Calculated properties

Formula & Symmetry & Case & Functional & Result \\
\hline
Ta2Mo3 & I4/mmm & - & HSEsol & bulk modulus K 266 GPa \\
ordered Mg0.2Cd0.4Hg0.4Te & No. 119 & ε_[001] = +1%, uniaxial & MS2 & calculated bandgap energy 0.44 eV \\